Calculated properties

r2SCAN+rVV10 predicts that the monoclinic ZrO2 (P21/c) (011) surface (with water at a chemical potential of -1.5 eV from a free molecule's energy at 0 K, lowest termination found) (remark: not checked against measurements) has a water coverage of 2.6 H2O per nm².
r2SCAN+rVV10 gives the (100) surface of antipolar orthorhombic (Pbca) Hf0.5Zr0.5O2 (long axis a, with water at a chemical potential of -1.5 eV from a free molecule's energy at 0 K, lowest termination found) (remark: not checked against measurements) a water coverage of 7.5 H2O per nm².
r2SCAN+rVV10 gives the (100) surface of monoclinic (P21/c) HfO2 (with water at a chemical potential of -1.0 eV from a free molecule's energy at 0 K, lowest termination found) (remark: not checked against measurements) a water coverage of 7.4 H2O per nm².